[r2SCAN meta-GGA] CaCo2PtO6 (Cmcm): net magnetization = 0.00 μ_B/atom
[r2SCAN+rVV10] Bi2SnS4 (R-3m): mass density = 6.16 g/cm³, energy relative to the most stable decomposition products = 48 meV atom⁻¹, cohesive energy (E_coh) = 3.41 eV atom⁻¹
[r2SCAN+rVV10] SbPTe3 (R3m): mass density = 6.07 g/cm³, energy relative to the most stable decomposition products = 118 meV atom⁻¹, cohesive energy (E_coh) = 2.72 eV atom⁻¹
[r2SCAN+rVV10, averaged at 300 K] thallium indium disulfide-III (P63/mmc): average hole effective mass = 0.42 m_0